Computed values

compound, symmetry, system, method, remark, absorption onset (α = 1 μm⁻¹) [eV]
TiSn5O12, P2/c, "gap: HSE06, wavelength: 589, thickness: 500", "r²SCAN+rVV10 with independent particles and HSE06's gap, where absorption reaches 1 per μm", "by direct transitions alone, 0.20 eV above the indirect gap", 4.13